DFT results

Calculations on Nb₂W₂SeTe₇ (P3m1) with rev-vdW-DF2 yield a density of 8.321 g/cm³, a mean distance to the nearest neighbour of 2.741 Å, a lattice constant a of 3.561 Å, a lattice constant c of 27.72 Å and a mean distance from the Nb site to its 6 nearest neighbours of 2.790 Å.
Calculations on AsAlNSb (P3m1) with PBEsol yield a density of 4.858 g/cm³, a mean distance to the nearest neighbour of 2.156 Å, a lattice constant a of 3.914 Å, a lattice constant c of 6.123 Å and a mean distance from the As site to its 3 nearest neighbours of 2.267 Å.
With PBEsol, we obtain for Cd₄CuAs₃ (P6̄m2) a density of 7.173 g/cm³, a mean distance to the nearest neighbour of 2.731 Å, a lattice constant a of 4.726 Å, a lattice constant c of 8.831 Å and a mean distance from the Cd site to its first shell of neighbours of 2.910 Å.
With r²SCAN, we obtain for Y2In3N5 (Immm) a density of 7.279 g/cm³, a mean distance to the nearest neighbour of 2.353 Å, a lattice constant a of 3.370 Å, a lattice constant b of 4.811 Å, a lattice constant c of 16.67 Å and a mean distance from the In site to its 6 nearest neighbours of 2.370 Å.
Calculations on cubic BTO ([110] axis strained uniaxially by +1%) with PBEsol yield a density of 6.115 g/cm³, a mean distance to the nearest neighbour of 2.154 Å, a shortest distance from O to its first shell of neighbours of 1.983 Å, a longest distance from O to its first shell of neighbours of 1.998 Å and a mean transverse strain of -0.225 %. In experiments on unstrained BaTiO3 (cubic perovskite, Pm-3m), the density is 6 g/cm³.
With PBEsol, we obtain for Sn₂SeTe (P4/mmm) a density of 6.391 g/cm³, a mean distance to the nearest neighbour of 3.066 Å, a lattice constant a of 4.336 Å, a lattice constant c of 6.135 Å and a mean distance from the Sn site to its 6 nearest neighbours of 3.067 Å.
Calculations on CaCl2-type vanadium dioxide with PBEsol yield a density of 4.762 g/cm³, a mean distance to the nearest neighbour of 1.907 Å, a lattice constant a of 4.539 Å, a lattice constant b of 4.539 Å, a lattice constant c of 2.807 Å and a shortest distance from V to another atom of 1.907 Å. In experiments on VO2 (P21/c), the density is 4.65 g/cm³.
With PBEsol, we obtain for Pt2Mo-type MoNi2 (Immm) a density of 9.929 g/cm³, a mean distance to the nearest neighbour of 2.521 Å, a lattice constant a of 2.591 Å, a lattice constant b of 3.614 Å, a lattice constant c of 7.620 Å and a mean distance from the Mo site to its 12 nearest neighbours of 2.565 Å.
Calculations on Ta2HfMoSe8 (P3m1) with PBE+D3(BJ) yield a density of 8.119 g/cm³, a mean distance to the nearest neighbour of 2.599 Å, a lattice constant a of 3.439 Å, a lattice constant c of 25.32 Å and a mean distance from the Hf site to its 6 nearest neighbours of 2.638 Å.
Calculations on Ti₂MoZrO₈ (C222) with PBE yield a density of 4.453 g/cm³, a mean distance to the nearest neighbour of 1.996 Å, a lattice constant a of 5.547 Å, a lattice constant b of 9.969 Å, a lattice constant c of 5.542 Å and a mean distance from the Mo site to its 6 nearest neighbours of 2.003 Å.
With PBE, we obtain for BeAgAs (P6₃/mmc) a density of 6.254 g/cm³, a mean distance to the nearest neighbour of 2.462 Å, a lattice constant a of 3.807 Å, a lattice constant c of 8.115 Å and a mean distance from the Ag site to its 12 nearest neighbours of 2.991 Å.
With PBEsol, we obtain for NiCoIrNb (Pmmm) a density of 13.07 g/cm³, a mean distance to the nearest neighbour of 2.602 Å, a lattice constant a of 3.667 Å, a lattice constant b of 3.691 Å, a lattice constant c of 3.779 Å and a mean distance from the Ir site to its 12 nearest neighbours of 2.625 Å.
With PBE, we obtain for AlTaTiC (P6₃mc) a density of 7.845 g/cm³, a mean distance to the nearest neighbour of 2.318 Å, a lattice constant a of 3.071 Å, a lattice constant c of 13.88 Å and a mean distance from the Ta site to its 3 nearest neighbours of 2.182 Å.
With PBE, we obtain for willemite-II Si3N4 (I-43d) (+3% uniaxial strain along [001]) a density of 3.381 g/cm³, a mean distance to the nearest neighbour of 1.758 Å, a shortest distance from Si to its first shell of neighbours of 1.757 Å, a longest distance from Si to its first shell of neighbours of 1.764 Å and a mean transverse strain of -1.029 %. As measured, unstrained Si3N4 (β, P63/m) has a density of 3.187 g/cm³ (theoretical density from lattice).
Calculations on Co₂Fe (I4/mmm) with PBEsol yield a density of 9.018 g/cm³, a mean distance to the nearest neighbour of 2.420 Å, a lattice constant a of 2.453 Å, a lattice constant c of 10.63 Å and a mean distance from the Co site to its 12 nearest neighbours of 2.458 Å.
With PBE+D3(BJ), we obtain for BiSbTe₂ (P3m1) a density of 7.508 g/cm³, a mean distance to the nearest neighbour of 3.060 Å, a lattice constant a of 4.359 Å, a lattice constant c of 23.62 Å and a mean distance from the Te site to its first shell of neighbours of 3.137 Å.
Calculations on rock-salt LaTe (Fm-3m) with PBEsol yield a density of 6.800 g/cm³, a mean distance to the nearest neighbour of 3.193 Å, a lattice constant a of 6.385 Å and a mean distance from the Te site to its 6 nearest neighbours of 3.193 Å. Experimentally, it has a density of 6.68 g/cm³ (cubic, theoretical density) and a = 6.42 Å (NaCl structure, X-ray powder diffraction).
Calculations on ThCd2 (P6/mmm) with PBEsol yield a density of 10.32 g/cm³, a mean distance to the nearest neighbour of 3.051 Å, a lattice constant a of 5.024 Å, a lattice constant c of 3.363 Å and a mean distance from the Cd site to its 3 nearest neighbours of 2.900 Å. In the lab, it shows a = 5.005, c = 3.514 Å (AlB2 type).
With PBEsol, we obtain for In₂CuAg (Pmm2) a density of 8.909 g/cm³, a mean distance to the nearest neighbour of 2.800 Å, a lattice constant a of 3.156 Å, a lattice constant b of 4.282 Å, a lattice constant c of 5.531 Å and a mean distance from the In site to its 12 nearest neighbours of 2.998 Å.
Calculations on K2TaBiO6 (Fm-3m) with PBEsol yield a density of 6.934 g/cm³, a mean distance to the nearest neighbour of 2.169 Å, a lattice constant a of 8.145 Å and a mean distance from the Bi site to its 6 nearest neighbours of 2.096 Å.
With PBEsol, we obtain for rock-salt indium phosphide (Fm3̄m) a density of 5.965 g/cm³, a mean distance to the nearest neighbour of 2.728 Å, a lattice constant a of 5.455 Å and a mean distance from the P site to its 6 nearest neighbours of 2.728 Å. As measured, InP (F-43m) has a density of 4.8 g/cm³ (given as specific gravity).
With PBEsol, we obtain for Zn₂SeS (P4̄m2) a density of 4.850 g/cm³, a mean distance to the nearest neighbour of 2.357 Å, a lattice constant a of 3.883 Å, a lattice constant c of 5.490 Å and a mean distance from the Zn site to its 4 nearest neighbours of 2.378 Å.
Calculations on FeLa₂SiO₆ (P4/mmm) with PBEsol yield a density of 6.995 g/cm³, a mean distance to the nearest neighbour of 1.974 Å, a lattice constant a of 3.741 Å, a lattice constant c of 7.763 Å and a mean distance from the Fe site to its 4 nearest neighbours of 1.871 Å.
Calculations on Cu3Au-type Pt₃Ti (biaxially strained by -1.2% in the (001) plane) with r²SCAN yield a density of 17.59 g/cm³, a mean distance to the nearest neighbour of 2.742 Å, a shortest distance from Ti to its first shell of neighbours of 2.742 Å, a longest distance from Ti to its first shell of neighbours of 2.776 Å and a strain normal to the (001) plane of 1.268 %.